EuGe2Pt2 [P2_1/c, #14] | PBE+U | net magnetization 1.41 μB/atom
HfO6SnSr2 [I4/m, #87] | mBJ | theoretical smallest valence-to-conduction band gap at the same k-point 5.879 eV
Hf2Se8TiZr [C222, #21] | DFT-PBE | formation energy -1.11 eV atom⁻¹
GaInN2 [Pmc2_1, #26] | DFT-PBEsol | mean atomic volume 13.3 Å3/atom